DFT results

With harmonic transition-state theory on optB88-vdW//rev-vdW-DF2, we obtain for H2O2(ads) → OOH(ads) + H(ads) on Ir(111) at a Cl precoverage of 7.8 nm⁻² (A = 1.03 nm²) (remark: the same calculation in rev-vdW-DF2 missed its lab check on clean surfaces' barriers; the layer rearranges into a higher form than its reference, and a lower one may exist; the search may have missed a lower arrangement of the layer; may be too fast, as any rise to the separated fragments isn't counted; a reactant or product has no intact minimum) a lg(k_fwd/s⁻¹) at 200 °C of 3.8, a lg(k_fwd/s⁻¹) at 300 °C of 5.4, a lg(k_fwd/s⁻¹) at 400 °C of 6.6 and a base-10 logarithm of the reaction probability per incident gas molecule at 300 °C, if not blocked by the layer of -6.3.